Computed values

Formula & Case & Theory & Remark & Nuclear quadrupole coupling constant C_Q of ¹⁷O [MHz] \\
\hline
low-density amorphous structure of InGaZnO₄ at 4.75 grams per cubic centimetre & O atom (bonded to 1 In and 3 Zn; 3.70 Å from the defect) at an O vacancy (charge 0; the missing O was bonded to 2 Ga and 1 Zn; nearest metals Ga at 2.1 Å, Ga at 2.4 Å, Zn at 2.6 Å, In at 3.6 Å and In at 3.6 Å) & HSE06 on r2SCAN geometries & such values missed their lab check; a learned potential made the glass & 3.86 \\